- SrGaBi (space group Pnma): r²SCAN+rVV10 principal EFG component Vzz at the Sr site 3.69 ×10²¹ V/m², η of the EFG at Sr 0.31, absolute value of the nuclear quadrupole coupling constant of strontium 27.2 MHz, highest nuclear quadrupole resonance frequency of strontium 4.50 MHz, principal EFG component Vzz at the Ga site 6.17 ×10²¹ V/m², η of the EFG at Ga 0.66
- Ag₂PdO₂ (space group C2/m): r2SCAN meta-GGA principal EFG component Vzz at the Ag site -4.79 ×10²¹ V/m², η of the EFG at Ag 0.72, principal EFG component Vzz at the O site -5.23 ×10²¹ V/m², η of the EFG at O 0.45, absolute value of the nuclear quadrupole coupling constant of oxygen 3.24 MHz, highest nuclear quadrupole resonance frequency of oxygen 0.937 MHz
- Fe2Ni3Rh (space group Cmmm): r2SCAN meta-GGA principal EFG component Vzz at the Fe site 2.83 ×10²¹ V/m², η of the EFG at Fe 0.24, principal EFG component Vzz at the Rh site -0.77 ×10²¹ V/m², η of the EFG at Rh 0.01
- Na₂AgCrCl₆ (space group P2₁/c): r²SCAN+U principal EFG component Vzz at the Cr site 0.35 ×10²¹ V/m², η of the EFG at Cr 0.77, absolute value of the nuclear quadrupole coupling constant of chromium 1.27 MHz, highest nuclear quadrupole resonance frequency of chromium 0.693 MHz